Computed values

[r2SCAN] Zn2Mo3O8 (P6_3mc): formation energy = -2.00 eV per atom
[r²SCAN+U] InV3O9 (C2/c): volume = 16.7 Å³ per atom